Calculated properties

Compound, Space group, Theory, Net moment [μB per atom]
Li6Ba2Mg, C2/m, r2SCAN+rVV10, 0.00
Ca3Pd6Ga2, Im-3m, r²SCAN, 0.00
BaIr3Ge2, P6/mmm, r²SCAN, 0.00
ZnBeSi2N4, Pc, r²SCAN, 0.00